First-principles data

Calculations on a Zn atom (bonded to 5 O; 2.40 Å from the defect) at interstitial H (charge -1; as a hydroxyl; nearest metals Zn at 2.4 Å, Zn at 2.5 Å, Ga at 2.5 Å, Ga at 2.5 Å and In at 2.8 Å) in amorphous InGaZnO4 with LAK on r²SCAN geometries (remark: such values missed their lab check; a learned potential made the glass; metals trap two of the electrons, and in HSE06 such forms are almost never as stable as charge +1) yield a nuclear quadrupole coupling constant C_Q of ⁶⁷Zn of 15.9 MHz.